First-principles data

With r2SCAN+rVV10, we obtain for cubic rubidium borohydride (F-43m, #216) an energy above competing phases of -123 meV/atom. With r²SCAN, we obtain for the (1 1 2) facet of Cu2PrSi2 (I4/mmm, #139) a surface energy of 1.45 J/m2. Calculations on CdCu2SiSe4 (I-4, #82) with r²SCAN yield a density of 5.38 g/cm³, an energy above competing phases of 17 meV/atom and a cohesive energy of 3.41 eV/atom. Calculations on Al6BaGe2 (P4/mmm, #123) (wavelength: 354, thickness: 10) with r²SCAN yield a chroma C* of 6, a share of sunlight that a flat surface absorbs of 34 %, a transmittance of daylight through a film 10 nm thick of 13 %, a width of the hyperbolic range of photon energy of 0.14 eV and a contrast of the reflectance between polarisations at 354 nm of 6 points. Calculations on In5TlS8 (C2/m, #12) with r2SCAN+rVV10 (remark: without LO-TO splitting) yield a highest zone-center phonon of 361 cm-1. With r²SCAN, we obtain for Sb2O5C (Pc, #7) a magnetic moment of 0.00 μB/atom. With a calculation of effective masses (r2SCAN on HSE06's structure, without spin-orbit coupling), we obtain for CuPt-type In0.5Ga0.5P a hole mass in the lightest direction of 0.30 mₑ, a hole mass in the heaviest direction of 1.19 mₑ, a holes' distance to the next band at their edge of 0.00 eV, an electrons' least distance to the next band, among the states near their edge of 0.99 eV, a holes' least distance to the next band, among the states near their edge of 0.00 eV and a mean mass of the heavier carrier in r2SCAN of 0.41 mₑ. With r2SCAN+rVV10, we obtain for Ge2SCl2 (Cmcm) a computed band gap of 0.72 eV. Calculations on BePt2Mg (P4/mmm, #123) with r²SCAN yield a resistivity at 300 K of a square wire 8 nm wide in r2SCAN of 13.9 μΩ cm. Calculations on calcium metagermanate wollastonite with r²SCAN yield an electronic permittivity by r2SCAN of 2.95. Calculations on Bi2Ti4O11 (C2/c) with DD-r2SCANH with spin-orbit coupling yield an excess of the least direct gap over the band gap by DD-r2SCANH of 0.33 eV. With r2SCAN+D4, we obtain for HfGeTe (P4/nmm, #129) a density of 9.87 g/cm³, an energy above competing phases of 22 meV/atom and a states at Fermi level of 0.12 per eV per atom. As measured, HfGeTe (P4/nmm) has a density of 9.88 g/cm³ (tetragonal, X-ray density). With r2SCAN+rVV10, we obtain for AlReSi (C2, #5) a density-of-states mass of the electrons of 1.67 mₑ, an electron mass in the lightest direction of 0.31 mₑ, an electron mass in the heaviest direction of 0.96 mₑ, an electrons' distance to the next band at their edge of 1.00 eV, a density-of-states mass of the holes of 0.69 mₑ and a hole mass in the lightest direction of 0.20 mₑ. With PBEsol, we obtain for NiLi3NCl (Pmm2, #25) a resistivity at 300 K of 5.9 μΩ cm. With r²SCAN, we obtain for ScSbO3 (R3m) a density of 4.82 g/cm³, an energy above competing phases of 67 meV/atom and a cohesive energy of 5.58 eV/atom. With r²SCAN, we obtain for Al5Ga4K3 (I-4m2, #119) a formation energy of -0.14 eV/atom.